Calculated properties

Within r2SCAN + SOC, p-type conduction in rubidium calcium bromide in Pnma is found to have a Seebeck coefficient at 300 K (doping 1e+18 per cm³) of 643 μV/K, a Seebeck coefficient at 300 K (doping 1e+19 per cm³) of 446 μV/K, a Seebeck coefficient at 300 K (doping 1e+20 per cm³) of 255 μV/K and a Seebeck coefficient at 300 K (doping 1e+21 per cm³) of 102 μV/K.
HgIn4P4S in R3m (at T = 300 K) was studied in r2SCAN+rVV10, where its lattice thermal conductivity within one 100 nm grain (a) equals 4.8 W/(m K), its lattice thermal conductivity within one 100 nm grain (b) equals 4.8 W/(m K) and its lattice thermal conductivity within one 100 nm grain (c) equals 0.93 W/(m K).
Within HSE06, CrZrTaO6 in P42nm is found to have an electronic permittivity of 4.76, a refractive index of 2.18, a birefringence of 0.128, a reflectance below the gap of 0.138 and an electronic polarisability of 13.8 Å³ per formula unit.
Within r2SCAN, BaPtGeO6 in P312 (remark: without LO-TO splitting) is found to have a highest zone-center phonon frequency of 686 cm-1.
C49 titanium disilicide in Cmcm (at T = 600 K) was studied in r2SCAN, where its median free path (heat carriers) equals 15 nm, its median speed (heat carriers) equals 3.8 km/s and its median lifetime (heat carriers) equals 4.1 ps.
Within r2SCAN, holmium(III) sulfide in Pnma is found to have a rms displacement along one axis at 0 K (Ho) of 0.033 Å and a rms displacement along one axis at 0 K (S) of 0.049 Å.
CaBi4Si3O13 in P63 (at T = 300 K) was studied in r2SCAN, where its frequency below which heat is carried (50%) equals 43 cm-1 and its frequency below which heat is carried (90%) equals 345 cm-1.
Within r2SCAN+rVV10, CH4LiN3 in P21/c is found to have a theoretical least direct gap of 4.90 eV.
half-Heusler titanium cobalt antimonide (at T = 300 K) was studied in r2SCAN, where its frequency below which heat is carried (50%) equals 84 cm-1 and its frequency below which heat is carried (90%) equals 161 cm-1.
orthorhombic FeAlO3 (at T = 300 K) was studied in r2SCAN+U, where its lattice thermal conductivity within one 100 nm grain (a) equals 5.6 W/(m K), its lattice thermal conductivity within one 100 nm grain (b) equals 4.3 W/(m K) and its lattice thermal conductivity within one 100 nm grain (c) equals 4.4 W/(m K).
Mg3NiO4 in Cmmm was studied in r2SCAN+U, where its highest phonon frequency equals 677 cm-1, its highest longitudinal phonon frequency at gamma equals 675 cm-1, its mean phonon frequency equals 383 cm-1, its Debye temperature of the mean phonon frequency equals 735 K, its widest phonon gap equals 0 cm-1 and its zero point energy equals 71.3 meV/atom.
Within r2SCAN, La2MnZrS6 in P21/c (at T = 600 K) is found to have a frequency below which heat is carried (50%) of 41 cm-1 and a frequency below which heat is carried (90%) of 135 cm-1.